First-principles data

We ran DFT (PBEsol) on orthorhombic LuN$_2$Sc (Cmmm) (remark: without LO-TO splitting) and found that its highest zone-center phonon frequency is 562 cm-1.
We ran SevenNet-l3i5 (machine-learned potential) on orthorhombic NiPd$_2$Ti$_6$W$_3$ (Immm) and found that its volume is 15.4 Å³/atom.
We ran DFT (PBEsol) on hexagonal Mg$_5$O$_6$Zn (P$\bar{6}$m2) (+2% biaxial (11$\bar{2}$0) strain at constant perpendicular cell length) and found that its energy relative to the unstrained cell is 7.606 meV/atom and its mean in-plane stress, positive in tension is 5.598 GPa.
When Lu3H3I2ClBr3 (Cm) is calculated with PET-OMat-S+D3(BJ) (machine-learned potential), the volume is 21.8 Å³/atom.
When Ir3Si2Al (P4/mmm) is calculated with DFT (r2SCAN), the density of states within about 0.2 eV of the Fermi level is 0.231 states/eV per atom.
We ran r2SCAN+SOC on cubic NNbTi$_3$ (Pm$\bar{3}$m) and found that its density of states within about 0.4 eV of the Fermi level is 0.606 states/eV per atom.
We ran hybrid DFT (HSE06) on monoclinic C$_3$S$_2$SeY$_6$ (C2/m) and found that its volume is 19.3 Å³/atom.
When trigonal Cs$_3$F$_2$H (P$\bar{3}$m1) is calculated with rev-vdW-DF2, the calculated smallest direct gap is 3.469 eV.
When tetragonal BeLi$_2$SiTe$_4$ (I$\bar{4}$) is calculated with DFT (PBEsol), the lowest optical phonon at the zone centre (negative if imaginary) is 46.65 cm⁻¹, the mean electronic relative permittivity is 7.236, the mean lattice thermal conductivity at 300 K is 4.041 W/(m K), the lattice thermal conductivity across the c axis at 300 K is 3.746 W/(m K), the lattice thermal conductivity along the c axis at 300 K is 4.633 W/(m K) and the mean lattice thermal conductivity at 300 K with a single isotope of each element is 4.143 W/(m K).
When rhombohedral ordered In$_{0.5}$Al$_{0.5}$N (R$\bar{3}$m) (under an applied pressure of 7.5 GPa) is calculated with DFT-LDA, the calculated smallest direct gap is 2.367 eV. Measurements on In0.5Al0.5N (alloy, wurtzite, P63mc) find an optical gap of 2.56 eV (film, sputtered on sapphire, degenerate n-type 10^20-10^21 cm-3, Burstein-Moss shifted).
When ThCr2Si2-type LaCo2P2 (I4/mmm) (at 6 GPa) is calculated with optB88-vdW, the volume is 15.5 Å³/atom.
When Ti4SnN2O (P-6m2) is calculated with DFT (r2SCAN), the calculated band gap is 0.00 eV.
We ran PET-MAD-S 1.6 (machine-learned potential) on Sc2Rh6B (Fm-3m) and found that its bulk modulus is 203 GPa.
When trigonal CSi$_5$ (P3m1) ((0001) biaxial strain, ε = +0.8%) is calculated with DFT (r2SCAN), the lowest optical phonon at the zone centre (negative if imaginary) is 109.6 cm⁻¹.
We ran DFT (r2SCAN) on trigonal CdIn$_2$Pd$_9$ (P$\bar{3}$m1) (remark: without LO-TO splitting) and found that its highest zone-center phonon frequency is 196 cm-1.
We ran AM05 on Ca2MgGa3 (R-3m) and found that its density of states within about 0.2 eV of the Fermi level is 0.463 states/eV per atom.
We ran DFT (r2SCAN) on 2H delafossite AlCuO$_2$ ((10$\bar{1}$0) biaxial strain, ε = -0.8%) and found that its lowest optical phonon at the zone centre (negative if imaginary) is 72.56 cm⁻¹.
We ran BEEF-vdW on tetragonal AuPt$_5$ (P4/mmm) ((001) biaxial strain, ε = +2.4%) and found that its volume is 16.5 Å³/atom.
We ran DFT (PBEsol) on tetragonal Ca$_2$La$_4$PdPt$_5$ (I4/mmm) and found that its volume is 22.6 Å³/atom.
We ran hybrid DFT (HSE06) on Ni2Ge (P63/mmc) (+2% biaxial strain in the (0001) plane, other dimensions held) and found that its calculated band gap is 0.00 eV.
When orthorhombic CaO$_2$S (Aea2) is calculated with DFT-LDA, the formation energy is -2.11 eV/atom.
When trigonal TaReS<sub>3</sub>Te (P3m1) is calculated with r2SCAN+D3(BJ), the density of states within about 0.2 eV of the Fermi level is 0.707 states/eV per atom.
When AgScSnO4 (I-4) is calculated with hybrid DFT (HSE06), the formation energy is -1.81 eV/atom.
We ran hybrid DFT (HSE06) on YCuMnGe2 (I-4m2) (-1.5% uniaxial strain along [110]) and found that its density of states within about 0.2 eV of the Fermi level is 0.305 states/eV per atom, its spin polarisation near the Fermi level is -45.61 %, its largest spin moment on one atom is 4.064 μB, its energy relative to the unstrained cell is 1.778 meV/atom and its uniaxial stress, positive in tension is -2.089 GPa.